Simulation summary

AlN in P63mc, threading edge (a-type) dislocation, Burgers vector 1/3⟨11-20⟩, line along [0001], glide plane (1-100), lowest core structure found, dipole array with cores 16 Å apart by DFT-r2SCAN (remark: not checked against measurements) → line energy (core and elastic parts, mean of two unlike cores) 2.706 eV/Å, prelogarithmic elastic factor 0.867 eV/Å, excess volume per unit length (mean of two unlike cores) 1.1 Å³/Å
an adlayer of SiH on Si-terminated C54-TiSi2(111), 1.36 nm² cell by rev-vdW-DF2 (remark: the surface itself rearranges) → work function (6.6 per nm²) 4.51 eV, mean Bader charge per adsorbate (6.6 per nm²) -0.16 e, work function (8.8 per nm²) 4.54 eV, mean Bader charge per adsorbate (8.8 per nm²) -0.14 e, work function (11.0 per nm²) 4.55 eV, mean Bader charge per adsorbate (11.0 per nm²) -0.09 e
N on O's site in amorphous In-Ga-Zn oxide (In:Ga:Zn = 1:4:1), at an O site originally bonded to Ga at 1.80 Å, Ga at 1.81 Å, Ga at 2.03 Å by DD-PBE0 (remark: a learned potential made the glass; not checked against measurements, and a related check on crystals missed; one site in one model; includes a lasting rearrangement of the glass) → transition level below conduction band (+1/-1) 1.09 eV, transition level above valence band (+1/-1) 2.87 eV
(110) ZnF2 surface, reaction Zn(Me2amd)* + F* → Zn vacancy + ZnF(Me2amd)(g) (Me2amd = N,N'-dimethylacetamidinate) at a top Zn atom (originally bonded to 5 F), cell area 1.65 nm² by RPBE//r2SCAN+rVV10 (remark: not checked against measurements) → desorption energy of the etch product 1.09 eV
indium gallium oxide (amorphous, 1 In per 1 Ga), O atom (neighbours Ga at 1.87 Å (which has 4 O), Ga at 1.91 Å (6 O), In at 2.06 Å (6 O)), undefected host, quenched structure no. 3, broadening width 1 eV, energies corrected to reproduce the experimental peak in ZnO by r2SCAN with a full core hole (remark: such values missed their lab check; a learned potential made the glass) → onset of the O K-edge absorption (where the cross-section reaches 0.25 Mb) 532.14 eV, centroid of the O K-edge absorption (over 528 to 548 eV) 539.07 eV, peak energy of the O K-edge absorption (1st of 3 peaks) 535.0 eV, peak energy of the O K-edge absorption (2nd of 3 peaks) 539.3 eV, peak energy of the O K-edge absorption (3rd of 3 peaks) 542.3 eV
gas-phase dissociative ionization e⁻ + RhCp(NMe3) → Rh(NMe3) + Cp⁺ + 2 e⁻ by ωB97M-V//ωB97X-D3(BJ) (remark: not checked against measurements) → thermochemical threshold energy at 0 K 11.67 eV
low-density amorphous structure of InGaZnO4 at 5.53 grams per cubic centimetre, O atom (bonded to 2 In and 2 Ga; 2.85 Å from the defect) at an O vacancy holding one H (charge +1; as H on metal; the missing O was bonded to 2 In and 1 Zn; nearest metals In at 2.1 Å, In at 2.1 Å, Zn at 2.7 Å, Zn at 3.6 Å and Zn at 3.6 Å) by HSE06 on r2SCAN geometries (remark: such values missed their lab check; a learned potential made the glass; the sign means little, as η is near 1) → quadrupole coupling C_Q of ¹⁷O -2.58 MHz
In(NMe2)3 adsorbed on hydroxylated β-Ga2O3(010), with 5.8 terminal OH and 5.8 bridging OH per nm², coverage 0.73 per nm², reacted: InC6H20N3 (with H2 from the surface, on O) by HSE06-D3//r2SCAN+rVV10 (remark: not checked against measurements; counts from the monomer, though the vapour can be largely dimers; other products may be lower) → reactive adsorption energy from the gas (negative if exothermic) -3.53 eV
formation of cyclo[C(CH2CH3)CH2CH2CH2CHCH]* and H* from cyclo[C(CH2CH3)CH2CH2CH2CH2CH]* on the Mo(110) facet by optB88-vdW//rev-vdW-DF2 (remark: the same calculation in rev-vdW-DF2 missed its lab check) → activation barrier from the adsorbed reactant 0.20 eV, energy of the transition state relative to the gas-phase reactant -1.31 eV
O at the coincidence interface of Mo(110) with Al-terminated α-Al2O3(0001), one solute atom per 0.77 nm², matched at 11:4 surface cells, rotated by 7.1°, Al2O3 strained by 2.4% and -3.9% by DFT-PBEsol (remark: not checked against measurements; an idealized interface, with no sites tried inside the Al2O3; the cell's two interfaces act on each other across the thin layer) → segregation energy from an interstitial site in bulk Mo (negative if bound) (most stable site) -3.75 eV
gamma-TiCu by DFT-PBEsol (remark: not checked against measurements) → product ρλ of resistivity and mean free path (constant mean free path, along a) 9.46 ×10⁻¹⁶ Ω m², product ρλ of resistivity and mean free path (constant mean free path, along c) 13.9 ×10⁻¹⁶ Ω m², product ρλ of resistivity and mean free path (constant mean free path, averaged over directions) 10.6 ×10⁻¹⁶ Ω m²
indium gallium oxide (amorphous, 1 In per 5 Ga), O atom (bonded to 1 In and 2 Ga; 3.98 Å from the defect) at an O vacancy (charge 0; the missing O was bonded to 1 In and 3 Ga; nearest metals Ga at 1.3 Å, In at 2.2 Å, Ga at 2.4 Å, Ga at 3.0 Å and In at 3.5 Å) by HSE06 on r2SCAN geometries (remark: such values missed their lab check; a learned potential made the glass) → quadrupole coupling C_Q of ¹⁷O 5.63 MHz
the gas-phase dissociative electron attachment e⁻ + WO2(OEt)2 → WO(OEt)2⁻ + O by PBE0-D3(BJ)//ωB97X-D3(BJ) (remark: not checked against measurements) → thermochemical threshold energy at 0 K 6.44 eV
(Mg, Ge)-codoped w-GaN with Mg on 16.7% and Ge on 16.7% of cation sites, zero stress, one Ga32Mg8Ge8N48 special quasirandom structure (SQS), single-domain by DFT (LDA) (remark: not checked against measurements) → piezoelectric constant e33 0.92 C/m², piezoelectric constant e31 -0.47 C/m², piezoelectric constant e15 -0.33 C/m², piezoelectric constant e31,f of a clamped film -0.73 C/m²
gas-phase reaction GeMe2(NH2)2 → GeMe2(NH2) + NH2 by PBE0-D3(BJ) (remark: not checked against measurements) → bond dissociation enthalpy at 298 K 352.1 kJ/mol, reaction entropy at 298 K and 1 bar 168 J/(mol K)
β-Si3N4 in P63/m, Sb on N's site, on the N site with 3 Si neighbours at a mean 1.74 Å, net spin 1 μB at charge -1 and 0 μB at charge -2, in a metastable form at charge -2 by HISS (remark: it has rearranged away from the named sites; one charge is never the lowest (negative U); such values missed their lab check) → emission width at 0 K (hole capture at charge -2) 0.80 eV
aqueous conversion of [Co(C2O4)(OH)(H2O)3]⁻ (octahedral, quartet, ligand bound by 2 carboxyl O) to [Co(C2O4)(OH)(H2O)]⁻ (tetrahedral, quartet, ligand bound by 2 carboxyl O), balanced by liquid water; ligand, in any protonation state: oxalate by r2SCAN-D4/SMD//B3LYP-D4 with no outer waters (remark: not checked against measurements) → standard Gibbs energy change at 25 °C 11.2 kJ/mol
thermal ALD of RuAl on Al-terminated RuAl(100) from Ru(dmbd)(CO)3, then Al(CH3)2Cl, then H2, doses: 10 Pa for 2 s then 100 Pa for 10 s then 100 Pa for 10 s, with 5 s purges, dmbd: 2,3-dimethylbutadiene by a mean-field microkinetic model on RPBE//rev-vdW-DF2 (worse than guessing on published processes) (remark: this model missed its lab check; growth from the precursor alone may be false; the model has no sink for the precursor's carbon, so any that stays limits growth; no growth of RuAl, with solid C favoured; that may be false, as this functional puts deposition too far uphill; not yet steady) → net Al growth per cycle (200 °C) 0.015 atoms/nm², net Ru growth per cycle (200 °C) 0.00 atoms/nm²
Cl dopant at the O site of amorphous In-Zn-O with cation ratio In:Zn = 1:2, at an O site originally bonded to Zn at 2.02 Å, In at 2.09 Å, In at 2.13 Å, Zn at 2.22 Å, Fermi level at the conduction band minimum, against ½Cl2 and ½O2 by DFT-HSE06 (remark: a learned potential made the glass; not checked against measurements; one site in one model; may include the glass's own relaxation; the ion has left its site, so it's more like an interstitial near a neutral vacancy) → formation energy (charge -1) 1.99 eV
pair of neutral Cr and W atoms in vacuum, lowest state found, referenced to the free atoms by scalar-relativistic PBE0 (remark: not checked against measurements; lacks spin-orbit coupling, which matters here) → interaction energy (1 Å apart) 120.9 eV, interaction energy (1.1 Å apart) 69.58 eV, interaction energy (1.2 Å apart) 39.11 eV, interaction energy (1.3 Å apart) 21.03 eV, interaction energy (1.4 Å apart) 10.59 eV, interaction energy (1.5 Å apart) 4.851 eV
gas-phase reaction GeCl2(NMe3) → GeCl2 + NMe3 by a collision-limit estimate on r2SCAN-D4//PBE0-D3(BJ) (remark: not checked against measurements) → log10 of an upper bound on the high-pressure rate constant in s⁻¹ (200 °C) 6.0, log10 of an upper bound on the high-pressure rate constant in s⁻¹ (300 °C) 8.2, log10 of an upper bound on the high-pressure rate constant in s⁻¹ (400 °C) 9.6
α-Al2O3, palladium dopant on an aluminum site, spin state with total moment 1 μB for defect charge -2 and 0 μB for defect charge -3 by DFT-r2SCAN (remark: this method missed its lab check) → transition level above valence band (-2/-3) 5.81 eV, transition level below conduction band (-2/-3) 1.34 eV
bixbyite In2O3 in Ia-3, phosphorus dopant on an oxygen site, 1×10²⁰ cm⁻³ defects in the +1 charge state, P displaced from the lattice site on relaxation, without phonon–carrier scattering by PBEsol (partly with r2SCAN force constants) + T-matrix and Boltzmann transport (remark: the same calculation in r2SCAN missed its lab check on dopants that give free carriers; the defect's scattering is probably a little low) → lattice thermal conductivity at 200 K 14.1 W/(m K), lattice thermal conductivity at 400 K 7.39 W/(m K), lattice thermal conductivity at 600 K 5.26 W/(m K)
the gas-phase protolysis WCl6 + HCOOH → W(HCOO)Cl5 + HCl by transition-state theory with Eckart tunneling on CCSD(T)//ωB97X-D3(BJ) (remark: the same calculation in ωB97M-V missed its lab check on rates; part of the path wasn't followed, so the barrier may be higher; its basis overbinds saddles with such heavy atoms, so the barrier is probably too low) → log10 of the rate constant in cm³ molecule⁻¹ s⁻¹ (100 °C, high-pressure limit) -27.5, log10 of the rate constant in cm³ molecule⁻¹ s⁻¹ (200 °C, high-pressure limit) -24.7, log10 of the rate constant in cm³ molecule⁻¹ s⁻¹ (300 °C, high-pressure limit) -22.8, log10 of the rate constant in cm³ molecule⁻¹ s⁻¹ (400 °C, high-pressure limit) -21.4